Formula  Space group  Theory  Result
SrZn3Ga  I4mm  MACE-MPA-0 (machine-learned potential)  c44 28.98 GPa; VRH Poisson's ratio 0.293; polycrystalline longitudinal sound velocity 3.712 km/s; polycrystalline transverse sound velocity 2.009 km/s; Debye temperature (elastic) 241.9 K
MgYScAl  F-43m  DFT-PBEsol  c44 67.94 GPa; Drude plasma energy ħω_p averaged over directions 2.948 eV; orientation-averaged ρλ product 19.98 10⁻¹⁶ Ω m²; VRH Poisson's ratio 0.236; polycrystalline longitudinal sound velocity 5.773 km/s; polycrystalline transverse sound velocity 3.394 km/s
HfTi2Hg3  P4/mmm  PET-OMat-S (machine-learned potential)  c44 71.71 GPa; VRH Poisson's ratio 0.372; polycrystalline longitudinal sound velocity 3.449 km/s; polycrystalline transverse sound velocity 1.556 km/s; Debye temperature (elastic) 193.6 K
NbVInC  P-3m1  PET-OMAD-S (machine-learned potential)  c44 95.43 GPa; VRH Poisson's ratio 0.249; polycrystalline longitudinal sound velocity 5.820 km/s; polycrystalline transverse sound velocity 3.364 km/s; Debye temperature (elastic) 458.3 K
MgGa2SnAs4  I-42m  PBE0  c44 43.62 GPa; VRH Poisson's ratio 0.270; polycrystalline longitudinal sound velocity 4.744 km/s; polycrystalline transverse sound velocity 2.662 km/s; Debye temperature (elastic) 301.1 K
TiIrRhAl  I-4m2  PET-OMat-S (machine-learned potential)  c44 102.7 GPa; VRH Poisson's ratio 0.302; polycrystalline longitudinal sound velocity 5.615 km/s; polycrystalline transverse sound velocity 2.990 km/s; Debye temperature (elastic) 408.9 K
WMn2Pt  P4/mmm  PET-OMat-S (machine-learned potential)  c44 161.1 GPa; VRH Poisson's ratio 0.115; polycrystalline longitudinal sound velocity 3.833 km/s; polycrystalline transverse sound velocity 2.528 km/s; Debye temperature (elastic) 344.5 K
Tl2ZnF4  I4/mmm  DFT-PBEsol  c44 -2.11 GPa
LaNiRuSn2  I-4m2  MACE-MPA-0 (machine-learned potential)  c44 32.31 GPa; VRH Poisson's ratio 0.407; polycrystalline longitudinal sound velocity 3.765 km/s; polycrystalline transverse sound velocity 1.489 km/s; Debye temperature (elastic) 179.6 K
MgHg5Se4Te2  P3m1  PET-OMat-S (machine-learned potential)  c44 10.80 GPa; VRH Poisson's ratio 0.348; polycrystalline longitudinal sound velocity 2.844 km/s; polycrystalline transverse sound velocity 1.373 km/s; Debye temperature (elastic) 144.4 K
TiNbSi2As2  P4mm  PET-OMat-S (machine-learned potential)  c44 78.55 GPa; VRH Poisson's ratio 0.234; polycrystalline longitudinal sound velocity 6.534 km/s; polycrystalline transverse sound velocity 3.851 km/s; Debye temperature (elastic) 502.3 K
Fe7Ni  R-3m  SevenNet-l3i5 (machine-learned potential)  c44 49.65 GPa; VRH Poisson's ratio 0.318; polycrystalline longitudinal sound velocity 5.502 km/s; polycrystalline transverse sound velocity 2.840 km/s; Debye temperature (elastic) 415.6 K